## ScAgSe2 (P-3m1, #164)
HSE06 results
mean electron effective mass: 0.60 electron masses

## Pt5NiGe3 (Amm2, #38)
PET-OMat-S (machine-learned potential) results
volume: 15 Å³ per atom

## C2H6Hg2O6S2 (C2/c, #15), under 6 GPa pressure
rVV10 results
volume: 11 Å³ per atom

## MnAsSiO (Pmma)
MS-B86bl results
remark: not the ground state
net magnetic moment: 0.8 μB per atom

## Cd7S5Se2 (C2/m)
MACE-MPA-0 (machine-learned potential) results
volume: 22 Å³ per atom

## Ti5S6Te4 (P3m1, #156), constrained to the Hf5S6Te4 lattice
r2SCAN+D3(BJ) results
mean distance to the nearest neighbour: 2.557 Å
mean distance from the Ti site to its first shell of neighbours: 2.462 Å

## CmO2 (Fm-3m, #225)
PBEsol results
lattice constant a: 5.352 Å
density: 12.09 g/cm³
mean distance to the nearest neighbour: 2.318 Å

## Gd2CoAl4Pb2 (I4/mmm, #139)
PBEsol results
density of states within about 0.2 eV of the Fermi level: 0.376 states/eV per atom
spin polarisation near the Fermi level: -35.16 %
largest spin moment on one atom: 6.782 μB

## LaPtAl2 (P21/m), on the lattice of LaPtSn2
PBEsol results
mean distance to the nearest neighbour: 2.791 Å
mean distance from the Al site to its first shell of neighbours: 2.682 Å

## Ca3Ag2Ga (P4/mmm, #123)
HSE06 results
density of states within about 0.2 eV of the Fermi level: 0.568 states/eV per atom
shear modulus (Hill average): 19.59 GPa
Young's modulus (Hill average): 49.65 GPa
elastic constant C13: 28.60 GPa
elastic constant C44: 26.79 GPa
Poisson's ratio (Hill average): 0.267

## NbCo4Al3 (I4/mmm, #139)
SevenNet-l3i5 (machine-learned potential) results
remark: without LO-TO splitting
highest zone-center phonon frequency: 327 cm⁻¹

## ZnMn2CrO6 (R3, #146)
r2SCAN results
formation energy: -2.1 eV per atom